First-principles data

Calculations on Ga4AlIn3Sb8 (R3m) with LDA (remark: doubtful) yield a Voigt–Reuss–Hill shear modulus of 19.34 GPa, an aggregate Young's modulus Y (VRH) of 51.53 GPa, an elastic stiffness constant C11 of 76.03 GPa, an elastic stiffness constant C12 of 48.36 GPa, an elastic stiffness constant C13 of 28.64 GPa and an elastic stiffness constant C33 of 98.29 GPa. With WC, we obtain for perovskite-type LaRh3B a density of states within about 0.2 eV of the Fermi energy of 0.737 states/eV per atom.